[detailed balance with unit sticking on rev-vdW-DF2] CH3CCH on Al/Ru-terminated RuAl(110) (remark: this method missed its lab check on binding energies): log10 of the desorption rate constant in s⁻¹ at 200 °C = -14.2, log10 of the desorption rate constant in s⁻¹ at 300 °C = -8.7, log10 of the desorption rate constant in s⁻¹ at 400 °C = -4.8
[detailed balance with unit sticking on RPBE//rev-vdW-DF2] AlCl3 on Al-terminated Ni2Al3(10-11) (remark: the same calculation in rev-vdW-DF2 missed its lab check on binding energies): log10 of the desorption rate constant in s⁻¹ at 200 °C = -2.1, log10 of the desorption rate constant in s⁻¹ at 300 °C = 1.0, log10 of the desorption rate constant in s⁻¹ at 400 °C = 3.2